polar orthorhombic HfO₂ (space group #29), complex formed by a hafnium vacancy and substitutional zirconium on the hafnium site
functional: DFT-HSE06
remark: Zr_Hf–v_Hf can rearrange into a lower defect
total magnetization for charge state q = -2: 0 μB